Calculated properties

With r²SCAN+U+rVV10, we obtain for Na₂MnI₂Br₂ in Cmmm, #65 a mean Bader charge (Na) of 0.87 e, a mean Bader charge (Mn) of 1.27 e, a mean Bader charge (I) of -0.68 e and a mean Bader charge (Br) of -0.82 e.
Calculations on intermetallic Ca₄Pt₂AgAu in R3̄m, #166 with r2SCAN yield a mean Bader charge (Ca) of 1.37 e, a mean Bader charge (Pt) of -1.69 e, a mean Bader charge (Ag) of -0.84 e and a mean Bader charge (Au) of -1.25 e.
With r²SCAN+rVV10, we obtain for Cd2GeS4 in I-42m a mean Bader charge (Cd) of 0.95 e, a mean Bader charge (Ge) of 1.44 e and a mean Bader charge (S) of -0.83 e.
With r2SCAN, we obtain for intermetallic Y₆Ga₂Al in Immm, #71 a mean Bader charge (Y) of 1.12 e, a mean Bader charge (Ga) of -2.12 e and a mean Bader charge (Al) of -2.48 e.